DFT results

At the r2SCAN ΔSCF on r2SCAN+rVV10 geometries level, a surface Al atom (bonded to 6 Al, and to N of the adsorbate; 0.6 Å above the adsorbate-free surface's top heavy atom; one of 2 alike) beside intact adsorbed Hf(NEtMe)4 on clean Al(111) (coverage 0.69 per nm²) (remark: its lab check passed, but had no case like this) shows an Al 2p3/2 core-level binding energy (CLBE, Fermi-level reference, aligned to one measured peak) of 72.98 eV, an Al 2p3/2 binding energy shift relative to the substrate peak of 0.33 eV, an initial-state contribution to the Al 2p3/2 core-level shift relative to the substrate peak of 0.29 eV and a final-state contribution to the Al 2p3/2 core-level shift relative to the substrate peak of 0.04 eV.